Simulation summary

* Sr3Ga2P4 (C2/c): Boltzmann equation in r²SCAN+rVV10 wave-like tunneling fraction of the lattice thermal conductivity at 300 K from the Boltzmann transport equation with r2SCAN 6.72 %, κL,max/κL,min at 300 K (r2SCAN, BTE) 1.27, lattice contribution to the thermal conductivity along the least conducting axis at 300 K, calculated by solving the BTE with the r²SCAN functional 2.26 W m-1 K-1, average phonon linewidth-to-frequency ratio at 300 K from the Boltzmann transport equation with r2SCAN 1.58 %, directionally averaged lattice thermal conductivity κL at 300 K from the r2SCAN phonon BTE 2.62 W m-1 K-1
* Bi2TeSe2 (R3m): Boltzmann equation in r²SCAN+rVV10 wave-like tunneling fraction of the lattice thermal conductivity at 300 K from the Boltzmann transport equation with r2SCAN 7.58 %, κL,max/κL,min at 300 K (r2SCAN, BTE) 3.11, lowest directional κL at 300 K (r2SCAN+vdW) 0.70 W m-1 K-1, mean relative phonon linewidth at 300 K (dispersion-corrected r2SCAN) 3.7 %, directionally averaged lattice thermal conductivity κL at 300 K from the r2SCAN phonon BTE 1.68 W m-1 K-1 [measured: Bi2TeSe2 (R-3m): thermal conductivity 1.45 W/(m K) (n-type)]
* CdBeSe2 (Pna21): Boltzmann equation in r²SCAN+rVV10 wave-like tunneling fraction of the lattice thermal conductivity at 300 K from the Boltzmann transport equation with r2SCAN 1.80 %, κL,max/κL,min at 300 K (r2SCAN, BTE) 1.19, lattice contribution to the thermal conductivity along the least conducting axis at 300 K, calculated by solving the BTE with the r²SCAN functional 6.00 W m-1 K-1, average phonon linewidth-to-frequency ratio at 300 K from the Boltzmann transport equation with r2SCAN 0.90 %, directionally averaged lattice thermal conductivity κL at 300 K from the r2SCAN phonon BTE 6.55 W m-1 K-1
* spinel ZnCo2S4: Boltzmann equation in r²SCAN wave-like tunneling fraction of the lattice thermal conductivity at 300 K from the Boltzmann transport equation with r2SCAN 1.27 %, κL,max/κL,min at 300 K (r2SCAN, BTE) 1.00, lattice contribution to the thermal conductivity along the least conducting axis at 300 K, calculated by solving the BTE with the r²SCAN functional 27.50 W m-1 K-1, mean relative phonon linewidth at 300 K (r2SCAN) 0.5 %, average lattice thermal conductivity at 300 K (r2SCAN) 27.5 W m-1 K-1
* Bi6NpO12 (R-3): Boltzmann equation in r²SCAN+rVV10 wave-like tunneling fraction of the lattice thermal conductivity at 300 K from the Boltzmann transport equation with r2SCAN 17.00 %, mean relative phonon linewidth at 300 K (r2SCAN) 3.5 %
* SnGeTe2 (R3m): Boltzmann equation in r²SCAN+rVV10 wave-like tunneling fraction of the lattice thermal conductivity at 300 K from the Boltzmann transport equation with r2SCAN 7.72 %, κL,max/κL,min at 300 K (r2SCAN, BTE) 1.38, lattice contribution to the thermal conductivity along the least conducting axis at 300 K, calculated by solving the BTE with the r²SCAN functional 1.43 W m-1 K-1, average phonon linewidth-to-frequency ratio at 300 K from the Boltzmann transport equation with r2SCAN 2.83 %, directionally averaged lattice thermal conductivity κL at 300 K from the r2SCAN phonon BTE 1.79 W m-1 K-1
* Zn2VN3 (Cmc21): Boltzmann equation in r²SCAN wave-like tunneling fraction of the lattice thermal conductivity at 300 K from the Boltzmann transport equation with r2SCAN 0.67 %, κL,max/κL,min at 300 K (r2SCAN, BTE) 1.06, lattice contribution to the thermal conductivity along the least conducting axis at 300 K, calculated by solving the BTE with the r²SCAN functional 27.00 W m-1 K-1, average phonon linewidth-to-frequency ratio at 300 K from the Boltzmann transport equation with r2SCAN 1.28 %, directionally averaged lattice thermal conductivity κL at 300 K from the r2SCAN phonon BTE 27.60 W m-1 K-1, isotropically averaged lattice contribution to the thermal conductivity for a crystallite size of 50 nm at 300 K (DFT, r2SCAN) 6.7 W m-1 K-1
* Cu2CdGeSeS3 (Cm): Boltzmann equation in r²SCAN wave-like tunneling fraction of the lattice thermal conductivity at 300 K from the Boltzmann transport equation with r2SCAN 2.58 %, κL,max/κL,min at 300 K (r2SCAN, BTE) 1.43, lattice contribution to the thermal conductivity along the least conducting axis at 300 K, calculated by solving the BTE with the r²SCAN functional 3.31 W m-1 K-1, mean relative phonon linewidth at 300 K (r2SCAN) 2.9 %, average lattice thermal conductivity at 300 K (r2SCAN) 4.16 W m-1 K-1
* SrAs2O6 (P63/mcm): Boltzmann equation in r²SCAN+rVV10 wave-like tunneling fraction of the lattice thermal conductivity at 300 K from the Boltzmann transport equation with r2SCAN 2.48 %, κL,max/κL,min at 300 K (r2SCAN, BTE) 2.22, lattice contribution to the thermal conductivity along the least conducting axis at 300 K, calculated by solving the BTE with the r²SCAN functional 8.64 W m-1 K-1, mean relative phonon linewidth at 300 K (dispersion-corrected r2SCAN) 0.9 %, direction-averaged lattice thermal conductivity κL at 300 K from dispersion-corrected r2SCAN 15.69 W m-1 K-1
* Dy2Pt2O7 pyrochlore: Boltzmann equation in r²SCAN wave-like tunneling fraction of the lattice thermal conductivity at 300 K from the Boltzmann transport equation with r2SCAN 2.13 %, κL,max/κL,min at 300 K (r2SCAN, BTE) 1.00, smallest principal value of the lattice thermal conductivity tensor at 300 K calculated with the r²SCAN functional 17.06 W m-1 K-1, average phonon linewidth-to-frequency ratio at 300 K from the Boltzmann transport equation with r2SCAN 1.38 %, directionally averaged lattice thermal conductivity κL at 300 K from the r2SCAN phonon BTE 17.06 W m-1 K-1
* Al4SiO8 (C2/m): Boltzmann equation in r²SCAN wave-like tunneling fraction of the lattice thermal conductivity at 300 K from the Boltzmann transport equation with r2SCAN 2.00 %, κL,max/κL,min at 300 K (r2SCAN, BTE) 2.42, lattice contribution to the thermal conductivity along the least conducting axis at 300 K, calculated by solving the BTE with the r²SCAN functional 17.09 W m-1 K-1, average phonon linewidth-to-frequency ratio at 300 K from the Boltzmann transport equation with r2SCAN 1.00 %, average lattice thermal conductivity at 300 K (r2SCAN) 27.74 W m-1 K-1
* ScGa(BO3)2 (R-3): Boltzmann equation in r²SCAN wave-like tunneling fraction of the lattice thermal conductivity at 300 K from the Boltzmann transport equation with r2SCAN 2.40 %, κL,max/κL,min at 300 K (r2SCAN, BTE) 1.19, lattice contribution to the thermal conductivity along the least conducting axis at 300 K, calculated by solving the BTE with the r²SCAN functional 12.77 W m-1 K-1, average phonon linewidth-to-frequency ratio at 300 K from the Boltzmann transport equation with r2SCAN 1.14 %, average lattice thermal conductivity at 300 K (r2SCAN) 14.4 W m-1 K-1